Calculations on Fe at an interstitial site in diamond cubic elemental silicon (Fd-3m) (charge 0, spin 1, about Td symmetry, nucleus: Si with 4 Si at 2.36 Å, 5.94 Å from the atom with the most spin, mean of 12 alike) with PBEsol on HSE06 geometries yield a N↑ − N↓ in the atom's Voronoi cell of 0.002 electrons.